Calculated properties

At the DFT (LDA) level, CuSnO2 (P4mm, tetragonal) (+3% axial strain along [100] at fixed cross-section) (remark: doubtful) shows an energy difference ΔE with respect to the unstrained lattice of 7.775 meV per atom.
At the MACE-MPA-0 (machine-learned potential) level, a sheet of MoTe2 (+0.5% biaxial strain in its plane) shows an energy difference ΔE with respect to the unstrained lattice of 0.721 meV per atom and a mean in-plane 2D stress (positive = tensile) of 0.636 N/m.
According to DFT-PBE, 8H-zinc monosulfide (under uniaxial strain of +4.5% in the [0001] direction) has an energy difference ΔE with respect to the unstrained lattice of 14.12 meV per atom and a stress along the uniaxial loading direction (positive for tension) of 4.982 GPa.
According to PET-OMat-S (machine-learned potential), Ni3AgCu2Sn2 (Pmm2, orthorhombic) (under biaxial strain of +1.2% in the (001) plane) has an energy difference ΔE with respect to the unstrained lattice of 1.745 meV per atom and a mean biaxial stress (tension positive) of 1.598 GPa.
At the PET-OMat-S (machine-learned potential) level, InAl3N4 (P3m1) (-3.6% uniaxial strain along [0001], other dimensions held) shows an energy difference ΔE with respect to the unstrained lattice of 16.45 meV per atom and a stress along the uniaxial loading direction (positive for tension) of -12.19 GPa.
At the DFT-PBE level, lanthanum aluminium oxide (I4/mcm, tetragonal) (under uniaxial strain of +2% in the [001] direction) shows an energy difference ΔE with respect to the unstrained lattice of 3.180 meV per atom and a stress along the uniaxial loading direction (positive for tension) of 4.522 GPa.
At the DFT-PBE level, Si5C3Ge2 (I-4m2) (+2.4% uniaxial strain along [001]) (remark: doubtful) shows an energy difference ΔE with respect to the unstrained lattice of 3.956 meV per atom.
According to DFT-PBEsol, Ga3Al5N3As5 (Cm, monoclinic) (under biaxial strain of +1.5% in the (100) plane, other dimensions fixed) has an energy difference ΔE with respect to the unstrained lattice of 4.625 meV per atom and a mean biaxial stress (tension positive) of 2.642 GPa.